We ran HSE06 on Rb$_{4}$PoO (Cmcm, #63) and found that its computed minimum direct energy gap is 1.86 eV, its computed band gap with SOC is 1.68 eV and its computed lowest direct energy gap with spin–orbit effects is 1.80 eV.
When Li$_{4}$Ba$_{3}$Si$_{2}$N$_{6}$ (C2/m, #12) is calculated with HSE06, the computed minimum direct energy gap is 2.71 eV and the computed band gap with SOC is 2.66 eV.
When the gold indium sulfide AuInS$_{2}$ (P2$_{1}$, #4) is calculated with r2SCAN+rVV10, the computed minimum direct energy gap is 1.01 eV and the computed band gap with SOC is 0.90 eV.
When Ca3(AsO4)2 (R-3m) is calculated with HSE06, the computed minimum direct energy gap is 6.14 eV and the computed band gap with SOC is 6.14 eV.
We ran HSE06 on the sodium gallium chromium sulfide NaGaCr$_{4}$S$_{8}$ (F$\bar{4}$3m, #216) and found that its computed minimum direct energy gap is 2.22 eV.
We ran HSE06 on Pu2O2Cl (P-3m1) and found that its computed minimum direct energy gap is 1.00 eV.
When the strontium palladium neptunium oxide SrPdNpO$_{6}$ (P$\bar{3}$1c, #163) is calculated with r2SCAN, the computed minimum direct energy gap is 1.56 eV and the computed band gap with SOC is 1.37 eV.
When CsHSO4 (P21/c) is calculated with HSE06, the computed minimum direct energy gap is 7.34 eV and the computed band gap with SOC is 7.34 eV.
When the bismuth palladium oxide Bi$_{2}$PdO$_{4}$ (I4cm, #108) is calculated with HSE06, the computed minimum direct energy gap is 0.82 eV, the computed band gap with SOC is 0.49 eV and the computed lowest direct energy gap with spin–orbit effects is 0.75 eV.
When Hg2MoO3(SeO3) (Pbcm) is calculated with HSE06, the computed minimum direct energy gap is 3.16 eV, the computed band gap with SOC is 3.07 eV and the computed lowest direct energy gap with spin–orbit effects is 3.16 eV.
When CaY2PuN4 (P2/m) is calculated with HSE06, the computed minimum direct energy gap is 0.57 eV.
We ran HSE06 on C16H16CdN6O8 (P-1) and found that its computed minimum direct energy gap is 4.31 eV and its computed band gap with SOC is 4.29 eV.
When the strontium yttrium silver sulfide Sr$_{2}$YAg$_{5}$S$_{6}$ (C2/m, #12) is calculated with GW (G0W0 from r2SCAN), the computed minimum direct energy gap is 2.46 eV, the quasi-particle pole strength at the valence band top is 0.76, the quasiparticle weight at the conduction band minimum is 0.80, the computed band gap with SOC is 2.45 eV and the computed lowest direct energy gap with spin–orbit effects is 2.45 eV.
When C$_{12}$H$_{12}$Ag$_{2}$N$_{8}$Zn (P$\bar{4}$2$_{1}$c, #114) is calculated with HSE06, the computed minimum direct energy gap is 4.99 eV and the computed band gap with SOC is 4.94 eV.
When YbFeTeO6 (P-31c) is calculated with HSE06, the computed minimum direct energy gap is 3.93 eV.
We ran HSE06 on Na3TbY2Te6 (C2/m) (remark: 4f levels left out) and found that its computed minimum direct energy gap is 2.46 eV, its computed band gap with SOC is 1.51 eV and its computed lowest direct energy gap with spin–orbit effects is 2.33 eV.
When the cesium magnesium indium chloride Cs$_{2}$Mg$_{2}$InCl$_{7}$ (I4/mmm, #139) is calculated with HSE06, the computed minimum direct energy gap is 5.23 eV and the computed band gap with SOC is 5.05 eV.
We ran HSE06 on RaGa2Po4 (I422) and found that its computed minimum direct energy gap is 1.14 eV and its computed band gap with SOC is 0.00 eV.
When Ba$_{4}$Sr$_{2}$Y$_{3}$Sb$_{3}$O$_{18}$ (P1, #1) is calculated with HSE06, the computed minimum direct energy gap is 5.69 eV, the computed band gap with SOC is 5.70 eV and the computed lowest direct energy gap with spin–orbit effects is 5.70 eV.
When Ag3Co(CN)6 (P-31m) is calculated with GW (G0W0 from r2SCAN), the computed minimum direct energy gap is 5.54 eV, the quasi-particle pole strength at the valence band top is 0.77, the quasiparticle weight at the conduction band minimum is 0.76, the computed band gap with SOC is 5.41 eV and the computed lowest direct energy gap with spin–orbit effects is 5.49 eV.
We ran r2SCAN+rVV10 on the lead osmium fluoride PbOsF$_{7}$ (P$\bar{1}$, #2) and found that its computed minimum direct energy gap is 2.12 eV and its computed band gap with SOC is 1.75 eV.
When CsPb(BF$_{4}$)Br$_{2}$ (P$\bar{4}$m2, #115) is calculated with r2SCAN+rVV10, the computed minimum direct energy gap is 3.60 eV and the computed band gap with SOC is 2.33 eV.
We ran HSE06 on CaCu(SeO$_{3}$)$_{2}$ (C2/c, #15) and found that its computed minimum direct energy gap is 3.97 eV.
We ran HSE06 on the copper manganese hafnium sulfide Cu$_{2}$MnHfS$_{4}$ (I$\bar{4}$2m, #121) and found that its computed minimum direct energy gap is 2.69 eV and its computed band gap with SOC is 2.61 eV.